With a learned potential, harmonic, on a structure that the potential relaxed and DFT didn't, we obtain for cubic NF₃ (I-43d, cubic) a minimum optical mode frequency at Γ from a machine-learning force field (MLFF, imaginary modes negative) of 8 cm^-1, a highest Γ-point phonon frequency without LO-TO splitting (machine-learning potential) of 1057 cm^-1, a lowest cell-doubling zone-boundary phonon frequency (MLIP, imaginary modes shown as negative) of -4 cm^-1 and a phonon ω_max (MLIP) of 1057 cm^-1.

Calculations on rhombohedral LiGeS₂ (R-3m, rhombohedral) with a learned potential, harmonic, on a structure that the potential relaxed and DFT didn't yield a minimum optical mode frequency at Γ from a machine-learning force field (MLFF, imaginary modes negative) of 128 cm^-1, a highest Γ-point phonon frequency without LO-TO splitting (machine-learning potential) of 365 cm^-1, a lowest cell-doubling zone-boundary phonon frequency (MLIP, imaginary modes shown as negative) of 61 cm^-1, a frequency of the most unstable phonon mode with a machine-learned interatomic potential (negative, or 0 if all modes are stable) of -92 cm^-1 and a phonon ω_max (MLIP) of 369 cm^-1.

With a learned potential, harmonic, on a structure that the potential relaxed and DFT didn't, we obtain for NaBi3S5 (P-1) a minimum optical mode frequency at Γ from a machine-learning force field (MLFF, imaginary modes negative) of -37 cm^-1, a highest Γ-point phonon frequency without LO-TO splitting (machine-learning potential) of 270 cm^-1, a lowest cell-doubling zone-boundary phonon frequency (MLIP, imaginary modes shown as negative) of -33 cm^-1, a frequency of the most unstable phonon mode with a machine-learned interatomic potential (negative, or 0 if all modes are stable) of -37 cm^-1 and a phonon ω_max (MLIP) of 281 cm^-1.

Calculations on almandine garnet Fe₃Al₂Si₃O₁₂ (element: Fe) with a learned potential, harmonic, on a structure that the potential relaxed and DFT didn't yield a minimum optical mode frequency at Γ from a machine-learning force field (MLFF, imaginary modes negative) of 108 cm^-1, a highest Γ-point phonon frequency without LO-TO splitting (machine-learning potential) of 1054 cm^-1, a lowest cell-doubling zone-boundary phonon frequency (MLIP, imaginary modes shown as negative) of 90 cm^-1, a frequency of the most unstable phonon mode with a machine-learned interatomic potential (negative, or 0 if all modes are stable) of 0 cm^-1, a phonon ω_max (MLIP) of 1054 cm^-1 and a first moment of the normalised phonon DOS from a machine-learned potential of 471 cm^-1.